Simulation summary

* reaction Ru(PhEt)(chd)* → Ru(chd)* + PhEt* on Ru(10-11), PhEt: ethylbenzene, chd: 1,3-cyclohexadiene: harmonic transition-state theory on rev-vdW-DF2 (remark: this method missed its lab check on barriers; an adsorbed state has a lower form, perhaps behind a barrier; the path may rise further; only an estimate, as no saddle converged) log10 of the forward rate coefficient in s⁻¹ at 200 °C 5.0, log10 of the forward rate coefficient in s⁻¹ at 300 °C 6.4, log10 of the forward rate coefficient in s⁻¹ at 400 °C 7.4
* surface step Rh(acac)(CO)₂* → Rh(acac)(CO)* + CO* on Al-precovered Rh(111) (11.4 Al/nm²), 1.57 nm² cell, acac: acetylacetonate: harmonic transition-state theory on RPBE//rev-vdW-DF2 (remark: the surface itself rearranges; a bond is so stretched that an adsorbate may be little more than its pieces; it may split as it lands; the layer has a lower arrangement that the search missed; the search may have missed a lower arrangement of the layer; may be too fast, as any rise to the separated fragments isn't counted) log10 of the forward rate coefficient in s⁻¹ at 200 °C 3.6, log10 of the forward rate coefficient in s⁻¹ at 300 °C 5.1, log10 of the forward rate coefficient in s⁻¹ at 400 °C 6.2
* dissociation of adsorbed HCOOH into adsorbed HCO and adsorbed OH on Ir(111) bearing 1.9 acetylacetonate ligands per nm², 1.61 nm² cell, acac: acetylacetonate: harmonic transition-state theory on optB88-vdW//rev-vdW-DF2 (remark: the same calculation in rev-vdW-DF2 missed its lab check on clean surfaces' barriers) log10 of the forward rate coefficient in s⁻¹ at 200 °C 8.6, log10 of the forward rate coefficient in s⁻¹ at 300 °C 9.1, log10 of the forward rate coefficient in s⁻¹ at 400 °C 9.5, log10 of the reverse rate constant in s⁻¹ at 300 °C, per site at unit coverages 8.7